Computed values

HSE06 ΔSCF on r2SCAN geometries gives an O atom (neighbours Zn at 2.02 Å (which has 4 O), In at 2.13 Å (5 O), In at 2.14 Å (6 O), In at 2.27 Å (6 O)) in amorphous form of InGaZnO4 (quenched sample no. 2, free of defects) (remark: not checked against measurements; a learned potential made the glass) a XPS chemical shift ΔE_b of the O 1s level relative to its mean in the defect-free film of 0.24 eV.